Sr2Ag4ZnGe3 (P-4m2); vdW-DF3-opt1; density of states within about 0.4 eV of the Fermi energy 0.449 states/eV per atom
LaPd2SbP (P4/nmm); r²SCAN+SOC; density of states within about 0.4 eV of the Fermi energy 0.368 states/eV per atom
Nb2Ti2MoWCo2 (P4mm), 1 + 1 superlattice; PBEsol; density of states within about 0.4 eV of the Fermi energy 0.906 states/eV per atom
V3Mo3Sn2 (R32, no. 155), 1:1 superlattice; PBEsol; density of states within about 0.4 eV of the Fermi energy 0.570 states/eV per atom; isotropic shear modulus μ (Hill approximation) 98.74 GPa; E_Hill 255.9 GPa; maximum phonon frequency at Γ (simulation cell) 266.1 1/cm; Voigt-Reuss-Hill Poisson ratio ν_VRH 0.296; speed of sound (longitudinal, polycrystalline) 6.106 km/s
TiNiIn (P6_3/mmc, no. 194); PBEsol; density of states within about 0.4 eV of the Fermi energy 0.766 states/eV per atom
YLu (P-6m2, no. 187), 1:1 superlattice; LDA; density of states within about 0.4 eV of the Fermi energy 1.642 states/eV per atom
ordered ScHf0.5Ti0.5RuCo (P4mm, no. 99), 1:1 superlattice; AM05; density of states within about 0.4 eV of the Fermi energy 0.514 states/eV per atom; spin polarization ratio near the Fermi energy 2.62 %; largest local magnetic moment (spin contribution) 0.378 μB
Ni3HgAlGa (Pmmm), 1 + 1 superlattice; PBEsol; density of states within about 0.4 eV of the Fermi energy 0.476 states/eV per atom
ordered CeSeBr0.5Cl0.5 (P-4m2, no. 115), 1:1 superlattice; BEEF-vdW; density of states within about 0.4 eV of the Fermi energy 1.553 states/eV per atom; spin polarization ratio near the Fermi energy 97.08 %; largest local magnetic moment (spin contribution) 0.992 μB
TiTaV2Ge2 (P4mm); MS2; density of states within about 0.4 eV of the Fermi energy 0.476 states/eV per atom
YZrNi2Al (Imm2); LDA; density of states within about 0.4 eV of the Fermi energy 0.937 states/eV per atom
TiNiPt2AlGa (Pmm2, no. 25), 2:2 superlattice; PBEsol; density of states within about 0.4 eV of the Fermi energy 0.673 states/eV per atom
MoAsP (Pmc2_1, no. 26), 1:1 superlattice; LDA; density of states within about 0.4 eV of the Fermi energy 0.233 states/eV per atom
TiTa (Pmmn); optB88-vdW; density of states within about 0.4 eV of the Fermi energy 1.438 states/eV per atom
CoAgCu4 (Amm2, no. 38), 1:1 superlattice; PBEsol; density of states within about 0.4 eV of the Fermi energy 0.723 states/eV per atom; spin polarization ratio near the Fermi energy -52.23 %; largest local magnetic moment (spin contribution) 1.485 μB
AlAg (P-6m2), 3 + 3 superlattice; LDA; density of states within about 0.4 eV of the Fermi energy 0.319 states/eV per atom